YAuIn5 (space group P4/mmm, no. 123) by r2SCAN+SOC → density of states within about 0.2 eV of the Fermi level 0.388 states/eV per atom
Rb2AgRhH6 (space group P-3m1, no. 164), -3% isotropic strain within the (0001) plane by optB88-vdW → energy relative to the unstrained cell 4.796 meV/atom, mean in-plane stress, positive in tension -1.698 GPa
SiGe (space group C2/c) by MS-PBEl → volume 21.5 Å³/atom
V5Pt (space group Cmmm, no. 65) by PET-MAD-S 1.6 (machine-learned potential) → lowest optical phonon at the zone centre (negative if imaginary) 120.8 cm⁻¹
PtAgCuAl (space group P4_2/mmc, no. 131) by SevenNet-0 (machine-learned potential) → formation energy -0.39 eV/atom
Ge2N2O (space group Cmc2_1, no. 36) by MACE-MPA-0 (machine-learned potential) → formation energy -0.64 eV/atom
AgAuIn2 (space group Amm2, no. 38) by PBEsol → bulk modulus 80 GPa
Al7P4Sb3 (space group R3m, no. 160) by PBEsol → lowest optical phonon at the zone centre (negative if imaginary) 33.95 cm⁻¹, mean lattice thermal conductivity at 300 K 18.40 W/(m K), lattice thermal conductivity across the c axis at 300 K 22.88 W/(m K), mean lattice thermal conductivity at 300 K with a single isotope of each element 18.53 W/(m K)
KAuC2 (space group P4_2/mmc, no. 131), +2.4% equibiaxial strain in (001), other strain components zero by WC → computed smallest direct gap 2.189 eV
PdCd (space group Pnma, no. 62) by PBEsol → density 10.97 g/cm³, mean distance to the nearest neighbour 2.804 Å, lattice constant a 5.063 Å, lattice constant b 4.646 Å, lattice constant c 5.634 Å, mean distance from the Cd site to its 6 nearest neighbours 2.826 Å
CsSbTeO6 (space group P312, no. 149) by PBEsol → lowest optical phonon at the zone centre (negative if imaginary) 52.91 cm⁻¹, mean electronic relative permittivity 3.128, long-wavelength refractive index (mean over directions) 1.769, birefringence (extraordinary less ordinary index) -0.227
LaAuSb2 (space group P4/nmm, no. 129) by r2SCAN → density of states within about 0.2 eV of the Fermi level 0.248 states/eV per atom
beta-cristobalite SiO2 (space group I-42d) by r2SCAN → computed band gap 6.53 eV [measured: SiO2 (phase not stated): band gap = 9.0 eV (indirect)]
MgTiPdIn (space group F-43m) by rSCAN → volume 17.7 Å³/atom
TlZnF3 (space group Pm-3m, no. 221) by PET-MAD-S 1.6 (machine-learned potential) → lowest optical phonon at the zone centre (negative if imaginary) 76.12 cm⁻¹, mean lattice thermal conductivity at 300 K 2.136 W/(m K), mean lattice thermal conductivity at 300 K with a single isotope of each element 2.144 W/(m K)
SrAl4S7 (space group C2/c, no. 15), ε_[010] = +2%, uniaxial by HSE06 → computed smallest direct gap 3.795 eV